Simulation summary

hybrid DFT (HSE06) run on tetragonal Hf₂Zr₂MoWIr₂ in No. 115 finished: volume = 17.6 Å³ per atom
BEEF-vdW run on In2ZrF6 in C2/m, (010) surface, 15.5 Å film finished: conduction band minimum below the vacuum level = 3.50 eV
DFT (PBEsol) run on tetragonal ordered Ta₂Ge₀.₅Si₀.₅ in No. 124 finished: bulk modulus B = 221 GPa
DFT (r2SCAN) run on monoclinic Zr₂WMoC₄ in No. 10, neutral Zr-on-W antisite (ZrW), 32-atom cell finished: near-Fermi-level density of states (DOS, window half-width ≈ 0.4 eV) = 0.314 states/eV per atom